r2SCAN+rVV10 run on ordered Rb₀.₅K₀.₅ZnSb (P3̄m1) finished: Rb RMS displacement per axis at 0 K = 0.055 Å, K RMS displacement per axis at 0 K = 0.065 Å, Zn RMS displacement per axis at 0 K = 0.049 Å, Sb RMS displacement per axis at 0 K = 0.044 Å
r²SCAN run on MoKSbO₅ (P2₁/c) finished: K RMS displacement per axis at 0 K = 0.063 Å, Mo RMS displacement per axis at 0 K = 0.040 Å, Sb RMS displacement per axis at 0 K = 0.038 Å, O RMS displacement per axis at 0 K = 0.070 Å
r2SCAN+rVV10 run on VCuRb₂S₄ (Fddd) finished: Rb RMS displacement per axis at 0 K = 0.055 Å, Cu RMS displacement per axis at 0 K = 0.052 Å, V RMS displacement per axis at 0 K = 0.044 Å, S RMS displacement per axis at 0 K = 0.058 Å
r²SCAN run on SnCr₂MgSe₆ (R3) finished: Mg RMS displacement per axis at 0 K = 0.060 Å, Cr RMS displacement per axis at 0 K = 0.043 Å, Sn RMS displacement per axis at 0 K = 0.038 Å, Se RMS displacement per axis at 0 K = 0.041 Å
r2SCAN+U run on CrBiCa₂O₆ (P2₁/m) finished: Ca RMS displacement per axis at 0 K = 0.048 Å, Bi RMS displacement per axis at 0 K = 0.026 Å, Cr RMS displacement per axis at 0 K = 0.038 Å, O RMS displacement per axis at 0 K = 0.058 Å
r²SCAN run on Sr3Al2P4 (C2/c) finished: Sr RMS displacement per axis at 0 K = 0.045 Å, Al RMS displacement per axis at 0 K = 0.051 Å, P RMS displacement per axis at 0 K = 0.051 Å
r²SCAN run on AlBaSi₄O₃N₅ (Cmc2₁) finished: Ba RMS displacement per axis at 0 K = 0.042 Å, Al RMS displacement per axis at 0 K = 0.043 Å, Si RMS displacement per axis at 0 K = 0.039 Å, O RMS displacement per axis at 0 K = 0.058 Å, N RMS displacement per axis at 0 K = 0.053 Å
r2SCAN+rVV10 run on ZrCa₂Se₄ (Pbam) finished: Ca RMS displacement per axis at 0 K = 0.056 Å, Zr RMS displacement per axis at 0 K = 0.045 Å, Se RMS displacement per axis at 0 K = 0.043 Å
r²SCAN run on Ga₂Co₃Ge (Cmmm) finished: Co RMS displacement per axis at 0 K = 0.043 Å, Ga RMS displacement per axis at 0 K = 0.038 Å, Ge RMS displacement per axis at 0 K = 0.037 Å
r²SCAN run on EuAl₃B₄O₁₂ (C2) finished: Eu RMS displacement per axis at 0 K = 0.033 Å, Al RMS displacement per axis at 0 K = 0.043 Å, B RMS displacement per axis at 0 K = 0.050 Å, O RMS displacement per axis at 0 K = 0.052 Å
r²SCAN run on Hf₇Ba₂O₁₆ (R3̄) finished: Ba RMS displacement per axis at 0 K = 0.033 Å, Hf RMS displacement per axis at 0 K = 0.027 Å, O RMS displacement per axis at 0 K = 0.053 Å
r²SCAN run on zinc-blende CdO finished: Cd RMS displacement per axis at 0 K = 0.042 Å, O RMS displacement per axis at 0 K = 0.059 Å
r²SCAN run on Sr₂TiO₉P₂ (Cc) finished: Sr RMS displacement per axis at 0 K = 0.043 Å, Ti RMS displacement per axis at 0 K = 0.039 Å, P RMS displacement per axis at 0 K = 0.039 Å, O RMS displacement per axis at 0 K = 0.058 Å
r2SCAN+U run on rhombohedral CrLaO₃ finished: La RMS displacement per axis at 0 K = 0.033 Å, Cr RMS displacement per axis at 0 K = 0.034 Å, O RMS displacement per axis at 0 K = 0.058 Å
r²SCAN run on Ba3MgRu2O9 (P63/mmc) finished: Ba RMS displacement per axis at 0 K = 0.036 Å, Mg RMS displacement per axis at 0 K = 0.049 Å, Ru RMS displacement per axis at 0 K = 0.030 Å, O RMS displacement per axis at 0 K = 0.058 Å
r²SCAN run on Ca₂Ge₃O₈ (C2/m) finished: Ca RMS displacement per axis at 0 K = 0.045 Å, Ge RMS displacement per axis at 0 K = 0.034 Å, O RMS displacement per axis at 0 K = 0.052 Å
r²SCAN run on BeGeN2 (Pna21) finished: Be RMS displacement per axis at 0 K = 0.057 Å, Ge RMS displacement per axis at 0 K = 0.032 Å, N RMS displacement per axis at 0 K = 0.047 Å
r²SCAN run on MnZn₃Se₄ (P4̄3m) finished: Zn RMS displacement per axis at 0 K = 0.049 Å, Mn RMS displacement per axis at 0 K = 0.050 Å, Se RMS displacement per axis at 0 K = 0.043 Å
r2SCAN+rVV10 run on IrNbS₄ (Pmn2₁) finished: Ir RMS displacement per axis at 0 K = 0.027 Å, Nb RMS displacement per axis at 0 K = 0.036 Å, S RMS displacement per axis at 0 K = 0.046 Å
r2SCAN+rVV10 run on MnBa₂As₂ (Ibam) finished: Ba RMS displacement per axis at 0 K = 0.042 Å, Mn RMS displacement per axis at 0 K = 0.048 Å, As RMS displacement per axis at 0 K = 0.046 Å
r²SCAN run on ordered Mg₀.₇₅Cd₀.₁₂₅Zn₀.₁₂₅O (P4/mmm) finished: Mg RMS displacement per axis at 0 K = 0.049 Å, Cd RMS displacement per axis at 0 K = 0.032 Å, Zn RMS displacement per axis at 0 K = 0.041 Å, O RMS displacement per axis at 0 K = 0.054 Å
r²SCAN run on Ga₂Pd₂La (P4/nmm) finished: La RMS displacement per axis at 0 K = 0.041 Å, Pd RMS displacement per axis at 0 K = 0.044 Å, Ga RMS displacement per axis at 0 K = 0.047 Å
r²SCAN run on AlF3 (Im-3) finished: Al RMS displacement per axis at 0 K = 0.042 Å, F RMS displacement per axis at 0 K = 0.058 Å
r2SCAN+U run on CrNaGe₂O₆ (C2/c) finished: Na RMS displacement per axis at 0 K = 0.065 Å, Cr RMS displacement per axis at 0 K = 0.036 Å, Ge RMS displacement per axis at 0 K = 0.035 Å, O RMS displacement per axis at 0 K = 0.056 Å
r²SCAN run on InB₄O₇ (Pmn2₁) finished: In RMS displacement per axis at 0 K = 0.040 Å, B RMS displacement per axis at 0 K = 0.048 Å, O RMS displacement per axis at 0 K = 0.049 Å
r2SCAN+U run on Ni₂MgO₃ (P3̄m1) finished: Mg RMS displacement per axis at 0 K = 0.047 Å, Ni RMS displacement per axis at 0 K = 0.037 Å, O RMS displacement per axis at 0 K = 0.052 Å
r2SCAN+U run on V₂MgO₅ (Cmcm) finished: Mg RMS displacement per axis at 0 K = 0.053 Å, V RMS displacement per axis at 0 K = 0.038 Å, O RMS displacement per axis at 0 K = 0.060 Å
r²SCAN run on YGeF₇ (P2₁/c) finished: Y RMS displacement per axis at 0 K = 0.035 Å, Ge RMS displacement per axis at 0 K = 0.034 Å, F RMS displacement per axis at 0 K = 0.062 Å
r2SCAN+rVV10 run on AgInGa4Te8 (C2) finished: Ag RMS displacement per axis at 0 K = 0.050 Å, In RMS displacement per axis at 0 K = 0.043 Å, Ga RMS displacement per axis at 0 K = 0.047 Å, Te RMS displacement per axis at 0 K = 0.042 Å
r²SCAN run on filled skutterudite Fe₄EuSb₁₂ finished: Eu RMS displacement per axis at 0 K = 0.043 Å, Fe RMS displacement per axis at 0 K = 0.038 Å, Sb RMS displacement per axis at 0 K = 0.036 Å
r²SCAN run on RhSr₂F₇ (P2₁/c) finished: Sr RMS displacement per axis at 0 K = 0.043 Å, Rh RMS displacement per axis at 0 K = 0.035 Å, F RMS displacement per axis at 0 K = 0.065 Å
r²SCAN run on GaZr₃O (Cmcm) finished: Zr RMS displacement per axis at 0 K = 0.035 Å, Ga RMS displacement per axis at 0 K = 0.039 Å, O RMS displacement per axis at 0 K = 0.054 Å